First-principles data

Crystal & Case & Method & Remark & Result \\
\hline
aqueous-phase attack of the H2PO4⁻ ion that cleaves the Si–N bond of Si(NH2)F2-N(SiH3)2 (a cluster representing silicon nitride) & 3 further explicit waters, etchant at 1 mol/L, associative path & r²SCAN-D4/SMD//B3LYP-D4 & this method missed its lab check & ΔG_IM4 relative to the sum of the isolated reactants (adduct, T = 25 °C) -40.6 kJ/mol; Gibbs energy change from the isolated reactants to the fifth transition state (H transfer) at 25 °C -27.5 kJ/mol; free energy of intermediate 5 (adduct) at 25 °C with respect to the separated reactants -39.9 kJ/mol; Gibbs free energy of TS6 (Si-N bond cleavage) relative to the separated reactants at 25 °C -22.1 kJ/mol; ΔGPC relative to isolated reactants (T = 25 °C) -66.6 kJ/mol \\
H3PO4-promoted Si–N hydrolysis of the silicon nitride model cluster SiF3-NHSiF3 in water & 3 further explicit waters, etchant at 1 mol/L, associative path & PBE0-D3(BJ)/SMD//B3LYP-D4 & this method missed its lab check & ΔG_IM4 relative to the sum of the isolated reactants (adduct, T = 25 °C) -6.3 kJ/mol; G_rel(TS5), separated-reactant reference, Si–O cleavage and H transfer, 25 °C 27.8 kJ/mol; free energy of intermediate 5 (adduct) at 25 °C with respect to the separated reactants 8.0 kJ/mol; Gibbs free energy of TS6 (Si-N bond cleavage) relative to the separated reactants at 25 °C 10.5 kJ/mol; ΔGPC relative to isolated reactants (T = 25 °C) -23.6 kJ/mol \\